Simulation summary

Formula & System & Theory & Remark & Result \\
\hline
a-In–Ga–Zn–O with cation ratio In:Ga:Zn = 1:2:1 & O atom (bonded to 1 In, 1 Ga and 1 Zn at 1.83 to 2.16 Å), melt-quench model no. 5, without defects & r²SCAN & such values missed their lab check; a learned potential made the glass & NQCC C_Q for ¹⁷O 6.38 MHz; EFG asymmetry parameter η 0.52 \\
amorphous In-Ga oxide (In:Ga = 1:2) & O atom (of a hydroxyl; neighbours Ga at 1.95 Å (which has 5 O), Ga at 2.06 Å (5 O), In at 2.39 Å (6 O); H at 0.973 Å; 0.97 Å from the defect) at interstitial H (charge +1; as a hydroxyl; nearest metals Ga at 2.3 Å, Ga at 2.4 Å, In at 2.8 Å, Ga at 3.0 Å and Ga at 3.0 Å) & HSE06 on r2SCAN geometries & such values missed their lab check; a learned potential made the glass & NQCC C_Q for ¹⁷O 6.57 MHz; EFG asymmetry parameter η 0.76 \\
a-In–Ga–Zn–O with cation ratio In:Ga:Zn = 1:4:1 & O atom (bonded to 1 In and 3 Ga; 2.48 Å from the defect) at an O vacancy holding one H (charge -1; as H on metal; the missing O was bonded to 1 In, 1 Ga and 2 Zn; nearest metals Zn at 1.9 Å, Zn at 2.0 Å, Ga at 2.2 Å, In at 2.2 Å and Ga at 3.4 Å) & LAK on r2SCAN geometries & such values missed their lab check; a learned potential made the glass; metals trap two of the electrons, and in HSE06 such forms are almost never as stable as charge +1; includes a lasting rearrangement of the glass & NQCC C_Q for ¹⁷O 4.02 MHz \\
a-In–Ga–Zn–O with cation ratio In:Ga:Zn = 2:1:3 & O atom (bonded to 1 In and 3 Zn at 1.97 to 2.10 Å), melt-quench model no. 7, without defects & r²SCAN & such values missed their lab check; a learned potential made the glass & NQCC C_Q for ¹⁷O -2.92 MHz; EFG asymmetry parameter η 0.86 \\
a-In–Ga–Zn–O with cation ratio In:Ga:Zn = 2:3:1 & O atom (neighbours Ga at 2.02 Å (which has 5 O), In at 2.11 Å (4 O), In at 2.14 Å (5 O); 2.54 Å from the defect) at an O vacancy (charge 0; the missing O was bonded to 2 In and 2 Ga; nearest metals Ga at 1.6 Å, In at 2.0 Å, In at 2.2 Å, Ga at 2.2 Å and Zn at 3.5 Å) & LAK on r2SCAN geometries & such values missed their lab check; a learned potential made the glass & NQCC C_Q for ¹⁷O 4.84 MHz; EFG asymmetry parameter η 0.34 \\
amorphous oxide of Ga and Zn in the atomic ratio 5:1 & O atom (bonded to 3 Ga; 2.92 Å from the defect) at an O vacancy with one H 3.9 Å away (charge +1; as H on metal; the missing O was bonded to 3 Ga; the metals nearest to the vacant site are Ga at 1.8 Å, Ga at 2.1 Å, Ga at 2.4 Å, Ga at 2.9 Å and Ga at 3.2 Å) & LAK on r2SCAN geometries & such values missed their lab check; a learned potential made the glass & NQCC C_Q for ¹⁷O 6.08 MHz \\
amorphous In-Ga-Zn oxide (In:Ga:Zn = 1:1:2) & O atom (bonded to 1 Ga and 2 Zn; 3.40 Å from the defect) at interstitial H (charge -1; as H on metal; nearest metals Zn at 1.6 Å, Ga at 1.8 Å, Zn at 2.9 Å, Ga at 3.0 Å and Ga at 3.3 Å) & HSE06 on r2SCAN geometries & such values missed their lab check; a learned potential made the glass; usually not the lowest form at this charge; includes a lasting rearrangement of the glass & NQCC C_Q for ¹⁷O -4.84 MHz \\
amorphous In-Zn oxide (In:Zn = 1:1) & O atom (bonded to 2 In and 1 Zn at 1.90 to 2.09 Å), defect-free, quenched sample 6 & r²SCAN & such values missed their lab check; a learned potential made the glass & NQCC C_Q for ¹⁷O 4.96 MHz; EFG asymmetry parameter η 0.42 \\
amorphous In-Ga-Zn oxide (In:Ga:Zn = 3:2:1) & O atom (bonded to 1 In, 1 Ga and 2 Zn at 1.84 to 2.29 Å), defect-free, quenched sample 5 & HSE06 on r2SCAN geometries & such values missed their lab check; a learned potential made the glass & NQCC C_Q for ¹⁷O 2.63 MHz \\
amorphous In-Ga-Zn oxide (In:Ga:Zn = 5:1:6) & O atom (bonded to 1 In and 3 Zn; to 2 In and 2 Zn without the defect; 3.14 Å from the defect) at an O vacancy with one H 2.5 Å away (charge -1; as H on metal; the missing O was bonded to 2 In and 2 Zn; the metals nearest to the vacant site are In at 1.6 Å, In at 1.9 Å, In at 2.5 Å, Zn at 2.5 Å and Zn at 2.8 Å) & r²SCAN & such values missed their lab check; a learned potential made the glass; it may ionize in a larger cell; metals trap two of the electrons, and in HSE06 such forms are almost never as stable as charge +1; includes a lasting rearrangement of the glass & NQCC C_Q for ¹⁷O -1.72 MHz; EFG asymmetry parameter η 0.69 \\
amorphous oxide of Ga and Zn in the atomic ratio 1:1 & O atom (bonded to 2 Ga and 2 Zn; 3.34 Å from the defect) at an O vacancy holding one H (charge +1; as H on metal; the missing O was bonded to 2 Ga and 1 Zn; nearest metals Zn at 1.9 Å, Ga at 2.0 Å, Ga at 3.1 Å, Zn at 3.3 Å and Zn at 3.5 Å) & LAK on r2SCAN geometries & such values missed their lab check; a learned potential made the glass; the sign means little, as η is near 1 & NQCC C_Q for ¹⁷O -2.48 MHz \\
amorphous In-Zn oxide (In:Zn = 1:3) & O atom (bonded to 4 Zn at 1.91 to 2.01 Å), defect-free, quenched sample 7 & r²SCAN & such values missed their lab check; a learned potential made the glass & NQCC C_Q for ¹⁷O -2.05 MHz; EFG asymmetry parameter η 0.15 \\
amorphous oxide of Ga and Zn in the atomic ratio 2:1 & O atom (bonded to 3 Ga at 1.86 to 1.90 Å) (the lower in coupling of 2 such), melt-quench model no. 6, without defects & r²SCAN & such values missed their lab check; a learned potential made the glass & NQCC C_Q for ¹⁷O 5.35 MHz; EFG asymmetry parameter η 0.35 \\
a-In–Ga–Zn–O with cation ratio In:Ga:Zn = 4:1:1 & O atom (of a hydroxyl; neighbours Ga at 1.94 Å (which has 4 O), In at 2.20 Å (3 O), In at 2.32 Å (6 O); H at 1.019 Å; 1.02 Å from the defect) at interstitial H (charge -1; as a hydroxyl; nearest metals Ga at 2.5 Å, Ga at 2.5 Å, In at 2.6 Å, In at 2.7 Å and In at 2.8 Å) & LAK on r2SCAN geometries & such values missed their lab check; a learned potential made the glass; the structure isn't a minimum in HSE06; metals trap two of the electrons, and in HSE06 such forms are almost never as stable as charge +1; the sign means little, as η is near 1 & NQCC C_Q for ¹⁷O -4.16 MHz; EFG asymmetry parameter η 0.85 \\
amorphous oxide of In and Ga in the atomic ratio 1:5 & O atom (bonded to 1 In and 2 Ga; 2.92 Å from the defect) at an O vacancy holding one H (charge +1; as H on metal; the missing O was bonded to 3 Ga; nearest metals Ga at 1.8 Å, Ga at 2.0 Å, Ga at 2.1 Å, Ga at 3.1 Å and Ga at 3.6 Å) & LAK on r2SCAN geometries & such values missed their lab check; a learned potential made the glass & NQCC C_Q for ¹⁷O 4.72 MHz \\
amorphous In-Ga oxide (In:Ga = 1:1) & O atom (bonded to 3 Ga; 3.86 Å from the defect) at an O vacancy holding one H (charge -1; as H on metal; the missing O was bonded to 3 In and 1 Ga; nearest metals Ga at 1.5 Å, In at 2.4 Å, In at 2.4 Å, In at 2.5 Å and Ga at 3.6 Å) & HSE06 on r2SCAN geometries & such values missed their lab check; a learned potential made the glass; it may ionize in a larger cell; metals trap two of the electrons, and in HSE06 such forms are almost never as stable as charge +1 & NQCC C_Q for ¹⁷O 5.70 MHz \\
amorphous oxide of Ga and Zn in the atomic ratio 1:2 & O atom (bonded to 1 Ga and 3 Zn at 1.85 to 2.31 Å), melt-quench model no. 3, without defects & r²SCAN & such values missed their lab check; a learned potential made the glass & NQCC C_Q for ¹⁷O -3.62 MHz; EFG asymmetry parameter η 0.58 \\
a-In–Ga–Zn–O with cation ratio In:Ga:Zn = 2:1:2 & O atom (bonded to 3 In and 1 Zn; 2.99 Å from the defect) at interstitial H (charge -1; as H on metal; nearest metals In at 1.8 Å, Zn at 1.9 Å, Ga at 2.7 Å, Zn at 2.8 Å and In at 3.6 Å) & LAK on r2SCAN geometries & such values missed their lab check; a learned potential made the glass; usually not the lowest form at this charge; includes a lasting rearrangement of the glass & NQCC C_Q for ¹⁷O 4.07 MHz \\
amorphous In-Zn oxide (In:Zn = 5:1) & O atom (bonded to 4 In; 2.91 Å from the defect) at an O vacancy with one H 3.7 Å away (charge -1; as H on metal; the missing O was bonded to 3 In; the metals nearest to the vacant site are In at 1.9 Å, In at 2.0 Å, In at 2.4 Å, In at 2.7 Å and Zn at 4.0 Å) & LAK on r2SCAN geometries & such values missed their lab check; a learned potential made the glass; the structure isn't a minimum in HSE06; it may ionize in a larger cell; metals trap two of the electrons, and in HSE06 such forms are almost never as stable as charge +1; the sign means little, as η is near 1 & NQCC C_Q for ¹⁷O 1.13 MHz \\
a-In–Ga–Zn–O with cation ratio In:Ga:Zn = 10:1:1 & O atom (bonded to 4 In; 3.04 Å from the defect) at an O vacancy holding one H (charge -1; as H on metal; the missing O was bonded to 3 In; nearest metals In at 1.8 Å, In at 2.2 Å, In at 2.2 Å, In at 2.9 Å and In at 3.6 Å) & r²SCAN & such values missed their lab check; a learned potential made the glass; it may ionize in a larger cell; metals trap two of the electrons, and in HSE06 such forms are almost never as stable as charge +1 & NQCC C_Q for ¹⁷O -2.87 MHz; EFG asymmetry parameter η 0.84 \\
amorphous oxide of In and Ga in the atomic ratio 2:1 & O atom (bonded to 3 In; 2.74 Å from the defect) at an O vacancy holding two H (charge +2; as one H on metal and a hydroxyl; the missing O was bonded to 2 In and 1 Ga; nearest metals Ga at 1.9 Å, In at 2.2 Å, In at 2.2 Å, In at 3.4 Å and In at 3.7 Å) & HSE06 on r2SCAN geometries & such values missed their lab check; a learned potential made the glass & NQCC C_Q for ¹⁷O 2.78 MHz \\
a-In–Ga–Zn–O with cation ratio In:Ga:Zn = 5:1:3 & O atom (bonded to 4 In; to 3 In without the defect; 2.93 Å from the defect) at an O vacancy holding one H (charge -1; as H on metal; the missing O was bonded to 2 In and 2 Zn; nearest metals In at 1.6 Å, In at 2.0 Å, Zn at 2.1 Å, Zn at 3.2 Å and Zn at 3.5 Å) & LAK on r2SCAN geometries & such values missed their lab check; a learned potential made the glass; metals trap two of the electrons, and in HSE06 such forms are almost never as stable as charge +1 & NQCC C_Q for ¹⁷O 1.38 MHz \\
a-In–Ga–Zn–O with cation ratio In:Ga:Zn = 2:1:1 & O atom (bonded to 2 In and 1 Ga; 2.39 Å from the defect) at an O vacancy (charge +2; the missing O was bonded to 2 Ga and 1 Zn; nearest metals Ga at 1.8 Å, Zn at 1.9 Å, Ga at 2.7 Å, Ga at 2.7 Å and Ga at 3.4 Å) & LAK on r2SCAN geometries & such values missed their lab check; a learned potential made the glass & NQCC C_Q for ¹⁷O 4.64 MHz \\
amorphous oxide of In and Ga in the atomic ratio 3:1 & O atom (bonded to 3 In at 2.06 to 2.13 Å), melt-quench model no. 6, without defects & r²SCAN & such values missed their lab check; a learned potential made the glass & NQCC C_Q for ¹⁷O 4.59 MHz; EFG asymmetry parameter η 0.16 \\
a-InGaZnO$_{4}$ (cooling rate 3 K/ps) & O atom (bonded to 1 In, 1 Ga and 1 Zn; to 2 In, 1 Ga and 1 Zn without the defect; 3.21 Å from the defect) at an O vacancy (charge +2; the missing O was bonded to 1 In and 1 Ga; nearest metals In at 2.3 Å, Zn at 2.9 Å, Ga at 3.1 Å, In at 3.2 Å and In at 3.3 Å) & r²SCAN & such values missed their lab check; a learned potential made the glass; includes a lasting rearrangement of the glass; the sign means little, as η is near 1 & NQCC C_Q for ¹⁷O -3.81 MHz; EFG asymmetry parameter η 0.97 \\
amorphous oxide of In and Zn in the atomic ratio 2:1 & O atom (neighbours Zn at 1.83 Å (which has 3 O), Zn at 1.97 Å (5 O), In at 2.04 Å (4 O); 2.59 Å from the defect) at an O vacancy (charge +2; the missing O was bonded to 1 In and 3 Zn; nearest metals Zn at 1.9 Å, Zn at 2.3 Å, Zn at 2.4 Å, In at 2.5 Å and In at 3.3 Å) & HSE06 on r2SCAN geometries & such values missed their lab check; a learned potential made the glass & NQCC C_Q for ¹⁷O 5.77 MHz; EFG asymmetry parameter η 0.56 \\
am-In$_{2}$O$_{3}$ & O atom (bonded to 3 In; to 4 In without the defect; 1.72 Å from the defect) at an O vacancy holding two H (charge +2; as one H on metal and a hydroxyl; the missing O was bonded to 4 In; nearest metals In at 2.0 Å, In at 2.3 Å, In at 2.4 Å, In at 2.9 Å and In at 4.0 Å) & HSE06 on r2SCAN geometries & such values missed their lab check; a learned potential made the glass & NQCC C_Q for ¹⁷O 4.48 MHz \\
amorphous oxide of Ga and Zn in the atomic ratio 1:5 & O atom (bonded to 4 Zn; 3.71 Å from the defect) at interstitial H (charge +1; as a hydroxyl; nearest metals Zn at 2.3 Å, Zn at 2.3 Å, Zn at 2.5 Å, Zn at 2.6 Å and Zn at 2.6 Å) & LAK on r2SCAN geometries & such values missed their lab check; a learned potential made the glass; the sign means little, as η is near 1 & NQCC C_Q for ¹⁷O -1.50 MHz \\
a-In–Ga–Zn–O with cation ratio In:Ga:Zn = 1:3:6 & O atom (bonded to 1 Ga and 3 Zn; 3.42 Å from the defect) at interstitial H (charge +1; as a hydroxyl; nearest metals Zn at 2.4 Å, Zn at 2.4 Å, Zn at 2.5 Å, Ga at 2.6 Å and Zn at 2.6 Å) & HSE06 on r2SCAN geometries & such values missed their lab check; a learned potential made the glass; the sign means little, as η is near 1 & NQCC C_Q for ¹⁷O 2.52 MHz \\
a-In–Ga–Zn–O with cation ratio In:Ga:Zn = 1:1:4 & O atom (bonded to 3 In and 1 Zn; 3.25 Å from the defect) at an O vacancy with one H 3.0 Å away (charge -1; as H on metal; the missing O was bonded to 1 In and 2 Zn; the metals nearest to the vacant site are In at 1.5 Å, Zn at 1.7 Å, Zn at 2.6 Å, Ga at 3.1 Å and Zn at 3.1 Å) & HSE06 on r2SCAN geometries & such values missed their lab check; a learned potential made the glass; metals trap two of the electrons, and in HSE06 such forms are almost never as stable as charge +1 & NQCC C_Q for ¹⁷O 2.27 MHz \\
am-Ga$_{2}$O$_{3}$ & O atom (bonded to 2 Ga; 3.75 Å from the defect) at interstitial H (charge -1; as a hydroxyl; nearest metals Ga at 2.4 Å, Ga at 2.5 Å, Ga at 2.7 Å, Ga at 2.7 Å and Ga at 2.8 Å) & HSE06 on r2SCAN geometries & such values missed their lab check; a learned potential made the glass; metals trap two of the electrons & NQCC C_Q for ¹⁷O -5.96 MHz \\
amorphous oxide of In and Zn in the atomic ratio 1:2 & O atom (bonded to 1 In and 3 Zn; 3.95 Å from the defect) at interstitial H (charge -1; as a hydroxyl; nearest metals Zn at 2.7 Å, In at 2.7 Å, Zn at 2.8 Å, Zn at 3.1 Å and Zn at 3.1 Å) & HSE06 on r2SCAN geometries & such values missed their lab check; a learned potential made the glass; it may ionize in a larger cell; metals trap two of the electrons, and in HSE06 such forms are almost never as stable as charge +1; includes a lasting rearrangement of the glass & NQCC C_Q for ¹⁷O -2.00 MHz \\